Simulation summary

r²SCAN with semicore states gives an O atom (bonded to 2 Ga and 1 Zn at 1.81 to 2.09 Å) in low-density amorphous structure of InGaZnO4 at 5.24 grams per cubic centimetre (defect-free, quenched sample 1) (remark: such values missed their lab check; a learned potential made the glass) a ¹⁷O quadrupolar coupling constant C_Q of 5.38 MHz.